First-principles data

BiSbTe$_{3}$, point defect V$_\text{Sb}^{×}$ in a sheet, supercell of 20 atoms | PBE+rVV10L (remark: doubtful: the cell, or its vacuum, may be too small for this result) | work function: 5.10 eV
stishovite (O$_{2}$Si) (P4$_{2}$/mnm, no. 136), (101) surface, film thickness 11.3 Å | DFT-PBEsol | electron affinity: 3.19 eV; vs observed: O2Si (amorphous): electron affinity 0.9 eV (298 K)
KFeTe2 (C2/c), Cd substituting for Fe, under +3% of biaxial strain in the (010) plane, 1 in 8 | DFT-r2SCAN (remark: doubtful: the moment doesn't fit the electron count, so bands are partly filled on this k-mesh) | net spin moment of the cell: 4.587 μB | largest spin moment on one atom: 3.383 μB
AgCl$_{6}$Cs$_{2}$In double perovskite (Fm$\bar{3}$m, no. 225), point defect V$_\text{Cs}^{×}$, 30 atoms per supercell, pure elements as reference | DFT-PBE (remark: doubtful: it includes the strain energy of another functional's geometry) | formation energy: 4.70 eV
B6P (R-3m), (0001) surface, 7.9 Å film | DFT-HSE06 | theoretical smallest direct gap: 2.160 eV
rutile O$_{2}$Ti | DFT-PBE | theoretical widest gap near the Fermi level: 1.821 eV | theoretical gap between filled and empty levels: 1.821 eV; vs observed: band gap 3.05 eV (rutile, crystalline)
LiNiP, (100) film, about 8 Å thick (on the ordered crystal's own axes), with Cd for the outermost Li | DFT-PBEsol | work function: 4.63 eV
MoN (P6$_{3}$/mmc, no. 194), point defect H$_\text{i}^{×}$, supercell of 32 atoms | DFT-PBE | density of states within about 0.4 eV of the Fermi level: 0.422 states/eV per atom
La3LuO6 (Cm), (010) surface, 3.8 Å film | DFT-PBE (remark: doubtful: it includes the strain energy of another functional's geometry) | surface energy: 0.76 J/m2
Ti2Ta2NbVSi12 (C2) | PET-MAD-S 1.6 (machine-learned potential) | transverse speed of sound in a polycrystal: 4.658 km/s | elastic Debye temperature: 634.8 K
CdMgO$_{3}$Zn (P2$_{1}$/m, no. 11), point defect O$_\text{i}^{×}$, supercell of 24 atoms | HSE06@PBE | theoretical widest gap near the Fermi level: 2.726 eV | theoretical gap between filled and empty levels: 2.726 eV
S$_{8}$Sn$_{3}$W (R$\bar{3}$m, no. 166) | DFT-PBE | elastic constant C33: 95.78 GPa | elastic constant C44: 22.68 GPa | Poisson's ratio (Hill average): 0.245
S$_{2}$Ti (I$\bar{4}$2d, no. 122), (110) surface, film thickness 7.6 Å | DFT-PBEsol | mean distance to the nearest neighbour: 2.250 Å | distance between the film's outermost nuclei: 5.202 Å | shortest distance between two atoms: 2.199 Å
wurtzite InN (P6$_{3}$mc, no. 186), (11$\bar{2}$0) surface, film thickness 5.3 Å | DFT (LDA) | ionization energy: 5.42 eV
CoCuSi$_{2}$ (Pmn2$_{1}$, no. 31), (010) surface, film thickness 5.2 Å | DFT-PBE | density of states within about 0.2 eV of the Fermi level: 0.786 states/eV per atom
beta-AlGaO$_{3}$ | DFT (LDA) | formation energy: -2.86 eV/atom